DFT results

- Sr2In3GaO8 in R-3m, rhombohedral: vdW-DF-cx theoretical bandgap energy 1.80 eV
- CdHg2S2Se in Cmc21, at 3 GPa: DFT-HSE06 unit-cell edge length a 12.53 Å, lattice parameter b 7.232 Å, unit-cell edge length c 6.826 Å, ρ 7.053 g/cm³, average nearest-neighbor distance 2.535 Å, shortest Se–neighbor distance in the first coordination shell 2.618 Å
- Fe2Co5Ni in I4/mmm, tetragonal, -2% uniaxial strain along [001]: DFT-PBEsol V/N 10.5 Å3/atom
- PdSBr in C2/m, monoclinic: LAK (remark: doubtful: it includes the strain energy of another functional's geometry) formation energy per atom -0.53 eV atom⁻¹